Calculated properties

formula  symmetry  system  theory  remark  result
aqueous reaction CH3C(O)OOH + H12OSi6 (SMILES O[SiH]1[SiH2][SiH2][SiH2][SiH2][SiH2]1) → CH3COOH + H12O2Si6 (SMILES O[SiH]1O[SiH2][SiH2][SiH2][SiH2][SiH2]1)  -  in pure water, 1 M undissociated molecules, continuum solvation only  r2SCAN-D4/SMD//B3LYP-D4  checked against only a few measurements  Gibbs free energy change for the reaction at 25 °C -496.8 kJ/mol
bixbyite diindium trioxide  Ia-3, cubic  N replacing O adjacent to Zr replacing In, most stable configuration of each charge state  HSE06  the pair may not be bound; not checked against measurements  ΔV_rel (q = +2, EF = EV) 4.3 Å3; defect relaxation volume in charge state +2 at EF = E_CBM 16.1 Å3; min. slope of formation energy vs. (001) biaxial tensile strain across orientational variants of the defect, q = +2, EF = VBM -106 meV/%; maximum dE_f/dε over defect orientations for biaxial tensile strain in the (001) plane, q = +2, EF at the VBM 33 meV/%; dE_f/dε for uniaxial stress ∥ [110] (ε > 0 in tension, q = +2, EF = E_VBM, min. over orientations) -48 meV/%; formation energy change per unit tensile strain under [110] uniaxial stress, highest value over orientations, q = +2, EF at the valence band maximum 36 meV/%
cubic platinum dialuminide  Fm-3m, cubic  free-standing (110) nanofilm (thickness 0.83 nm), number of atomic layers: 4, T: 300 K, transport axis: [001]  r2SCAN  not checked against measurements  ballistic electrical conductance per unit transverse length 6.49 G₀/nm; Sharvin conductance per unit area 0.602 ×10¹⁵ S/m²; ballistic conductance per unit area relative to bulk 0.654; (σ/τ)/(σ/τ)_bulk at equal constant τ 0.461
Ir(CH2CHCH) adsorbed on Si-terminated IrSi(011) (axes b < a < c) with 15.3 Si per nm² adsorbed beforehand  -  1.57 nm² surface supercell  rev-vdW-DF2  the surface itself rearranges; the layer is metastable  total net Bader charge summed over the adsorbate atoms -1.97 e; adsorbate-induced work function change -0.13 eV; highest-frequency harmonic mode of the adsorbate 3075 1/cm
La-doped monoclinic ZrO2 (P21/c) with La on 6.25% of cation sites and charge-compensating vacancies on 1.56% of O sites  -  epitaxial constraint: polar phase (001), biaxial strain -2%, orientation of lowest energy for this phase, 1 SQS, Zr30La2O63  PBEsol  not checked against measurements  calculated bandgap (counting any defect levels) 3.5 eV
a-In–Ga–Zn–O with cation ratio In:Ga:Zn = 10:1:1  -  O atom (bonded to 3 In and 1 Ga; 3.65 Å from the defect) at an O vacancy (charge +2; the missing O was bonded to 4 In; nearest metals In at 2.1 Å, In at 2.2 Å, In at 2.5 Å, In at 2.7 Å and In at 3.0 Å)  HSE06 on r2SCAN geometries  such values missed their lab check; a learned potential made the glass; includes a lasting rearrangement of the glass  C_Q(¹⁷O) 2.09 MHz
rhombohedral lithium metaniobate  R3c, rhombohedral  Ba replacing Li  DD-RSH-CAM  this method missed its lab check on levels  ZPL energy for hole capture by the 0 charge state 5.21 eV; Franck-Condon shift dFC for capture of a hole by a center of charge 0 1.05 eV; average vibrational quantum for hole capture by a center of charge 0 89 meV; lower bound to the Huang-Rhys S factor for hole capture at a centre in charge state 0 11.9; classical energy barrier for hole capture by multiphonon emission at charge 0 4.09 eV; photoluminescence peak energy for radiative recombination of a valence-band hole with the defect in charge state 0 4.15 eV
aqueous-phase oxidation of Ge(SiH3)3-SiH3 (a cluster representing SiGe) at the Ge-Si bond by the HO2⁻ ion  -  with 3 extra water molecules treated explicitly, 1 mol L⁻¹ etchant, oxidation via a multistep mechanism  ωB97M-V/SMD//B3LYP-D4  this method missed its lab check  free energy of INT2 (bond broken, no replacement group bound) with respect to the isolated reactants at 25 °C -4.9 kJ/mol